First-principles data

Crystal & Space group & Method & Result \\
\hline
BaPd2Te4 & P21/m & r²SCAN+rVV10 & barium electric field gradient (V_zz) -4.27 ×10²¹ V/m²; asymmetry parameter η of the Ba EFG tensor 0.14; Ba NQCC (absolute value) 24.3 MHz; position of the highest-frequency peak in the barium NQR spectrum 12.2 MHz \\
Ca₂Cu₄GeSb₃ & P-4m2 & r²SCAN & reflectance dip wavelength 600 nm; reflectivity at the dip 39 % \\
Ba₃YPt₂O₉ & P-3m1 & r²SCAN & N_5d(E_F) of Ba in states/(eV·Ba atom) 0.090; N_4d(E_F) of Y in states/(eV·Y atom) 0.058; N_5d(E_F) of Pt in states/(eV·Pt atom) 1.57; N_2p(E_F) of O in states/(eV·O atom) 0.51 \\
Sr₃Pt₄Sb₄ & Immm & r²SCAN+rVV10 & real part ε_1 of the complex permittivity for 633 nm light 0.90; imaginary part of the relative permittivity at 633 nm 9.4 \\
Ba3Pd4Zn4 & I-43m & r²SCAN & average net Bader charge per Ba atom 1.19 e; average net Bader charge per Pd atom -0.80 e; average net Bader charge per Zn atom -0.09 e \\
BaCaFeF7 & P2/c & r²SCAN+U & formation energy from the elements -3.63 eV atom⁻¹ \\
NpI₄Cl & I4/m & r²SCAN+rVV10 & V/N 40.9 Å³ per atom \\
Y₈AuSe₄S₃ & R-3m & r²SCAN & V/N 23.3 Å³ per atom \\
LaIr₂Si & Cmcm & r²SCAN & L* (CIELAB colour) 77; color coordinate a* -2; color parameter b* 2; metric chroma C*_ab 2 \\
Ti₂GaGe & P2₁/m & r²SCAN & unscreened intraband plasma energy 3.37 eV; lowest bare plasma energy over all polarisations 2.68 eV; energy of the lowest-lying plasmon 17.29 eV; solar absorptance α_s (opaque) 48 %; daylight transmittance of a 10 nm film 26 %; width of the hyperbolic region 0.00 eV \\
Y₂ScRh₅Si₂ & P4/mbm & r²SCAN & absorption cross section per unit volume of a small sphere in water from 400 to 700 nm 19 μm²/μm³; absorption cross section per unit volume of a small sphere in water from 700 to 1350 nm 5.6 μm²/μm³ \\
LaMgSn₂ & I-42m & r²SCAN & bulk modulus K 57 GPa \\
Eu2SnO4 & Pbam & r²SCAN & DOS at the Fermi level 0.53 per eV per atom \\
V₃Al₇ & C2/m & r²SCAN & net magnetic moment μ 0.00 μ_B/atom \\
C₁₆H₁₉N₂Sb & P-1 & r²SCAN+rVV10 & closest N–H contact distance 1.01 Å; closest H–C contact distance 1.08 Å; closest N–C contact distance 1.38 Å; C–C nearest-neighbor distance 1.39 Å; closest N–Sb contact distance 2.04 Å \\
BiMn₂O₂(PO₄) & Pnma & r²SCAN+U & rate of change of the band gap with pressure -41.5 meV/GPa; calculated band gap volume deformation potential 3.65 eV; calculated logarithmic volume derivative of the minimum direct bandgap 3.53 eV; d(log moment)/d(log volume) 0.07; B 87.9 GPa \\